DFT results

In₄AlGaP₂As₄ (No. 8), -0.75% biaxial strain in the (001) plane | PBEsol | strain-induced change in total energy 1.228 meV per atom | average in-plane stress (σ_xx + σ_yy)/2 (tensile > 0) -1.042 GPa